Calculations on the (110) facet of ordered Mg0.5Cd0.5S0.5Se0.5 (space group P4/mmm) (d_slab = 10.9 Å) with r2SCAN meta-GGA yield a surface energy of 0.30 J/m2.
Calculations on the (010) facet of Sr6S5Se (space group C2/m) (d_slab = 19.1 Å) with r2SCAN+rVV10 yield a surface energy of 1.06 J/m2.
With HSE12s, we obtain for the (11-20) facet of Ag3Cu2Al3 (space group R3m) (d_slab = 4.2 Å) (remark: doubtful: it includes the strain energy of another functional's geometry) a surface energy of 0.99 J/m2.
Calculations on the (100) facet of tetragonal CsSrCl3 (d_slab = 15.5 Å) with r2SCAN meta-GGA yield a surface energy of 0.27 J/m2.
Calculations on the (0001) facet of hexagonal K3Bi (space group P63/mmc) (d_slab = 16.3 Å) with MS1 (remark: doubtful: it includes the strain energy of another functional's geometry) yield a surface energy of 0.18 J/m2.
Calculations on the (010) surface of MgCd5Te6 (space group Cm) (20.6 Å film) with BLYP (remark: doubtful: it includes the strain energy of another functional's geometry) yield a surface energy of 0.16 J/m2.
Calculations on the (110) facet of Sc3Ru2Ni (space group P4/mmm) (d_slab = 4.5 Å) with WC (remark: doubtful: it includes the strain energy of another functional's geometry) yield a surface energy of 2.00 J/m2.
Calculations on the (100) surface of Mg2CdSe2Te (space group Cmc21) (13.0 Å film) with PBEsol+D3 (remark: doubtful: it includes the strain energy of another functional's geometry) yield a surface energy of 0.62 J/m2.
With DFT (PBEsol), we obtain for the (001) surface of V2Mo2C3 (space group C2/m) (15.2 Å film) a surface energy of 2.66 J/m2.
With HSE06 hybrid DFT, we obtain for the (11-20) surface of BaPdP (space group P-6m2) (10.4 Å film) (remark: doubtful: it includes the strain energy of another functional's geometry) a surface energy of 0.84 J/m2.
Calculations on the (100) facet of α-Na2UO4 (d_slab = 5.7 Å) with MACE-MPA-0 (machine-learned potential) yield a surface energy of 0.53 J/m2.
Calculations on the (010) surface of CoNiCu4 (space group Cm) (3.7 Å film) with HSE06 hybrid DFT (remark: doubtful: it includes the strain energy of another functional's geometry) yield a surface energy of 1.55 J/m2.